DFT results

ordered InTe0.5S0.5 in P4/mmm, No. 123 by PBE => formation energy -0.37 eV per atom
Pt2GeSi in P21/m by MACE-MPA-0 (machine-learned potential) => formation energy -0.60 eV per atom
HfNiGe2Si2 in C2, No. 5 by PET-OMat-S (machine-learned potential) => formation energy -0.08 eV per atom
Zr4MgGeC2 in P-6m2, No. 187 by PBEsol => formation energy -0.70 eV per atom
BaPbZr2O6 in Amm2, No. 38 by LDA => formation energy -3.26 eV per atom
K2PbSnBr6 in P4/mmm, No. 123 by PBE => formation energy -1.24 eV per atom
SnGeTe2 in Pmn21 by LDA (remark: doubtful: it includes the strain energy of another functional's geometry) => formation energy -0.11 eV per atom
BN in Fmm2, No. 42 by PET-OMat-S (machine-learned potential) (remark: doubtful: it includes the strain energy of another functional's geometry) => formation energy -1.32 eV per atom; vs measured: BN (phase not stated): formation enthalpy = -252 kJ/mol (298 K)
AlGaZnO4 in R3m by PBE => formation energy -2.02 eV per atom
ordered LiCl0.5Br0.5 in Amm2, No. 38 by r2SCAN (remark: doubtful: it includes the strain energy of another functional's geometry) => formation energy -1.84 eV per atom
KCo2Ga9 in P6/mmm by optB88-vdW => formation energy -0.25 eV per atom
Co6TiSiGe5 in P6mm, No. 183 by PET-OMat-S (machine-learned potential) => formation energy -0.31 eV per atom